First-principles data

(100) TbNi4Si surface (Cmmm), non-spin-polarized | r2SCAN meta-GGA | work function: 3.93 eV
In5Bi2Te (I4/mcm), (211) surface | r2SCAN+rVV10 | work function: 4.25 eV
(011) Ti2Se surface (Pnma) | r2SCAN meta-GGA | work function: 3.25 eV
Zr2Ni6Cu (C2/m), (26-1) surface, no spin | r2SCAN meta-GGA | work function: 4.03 eV
(10-17) Sc4HfN4 surface (R-3m) | DFT-LDA | work function: 2.95 eV
Pd20Sb7 (R-3), (01-12) surface | r2SCAN+rVV10 | work function: 4.84 eV
(001) TiMoN2 surface (Pmmn) | r2SCAN meta-GGA | work function: 3.68 eV
(0001) LaScCu4 surface (P6/mmm) | r2SCAN+rVV10 | work function: 2.39 eV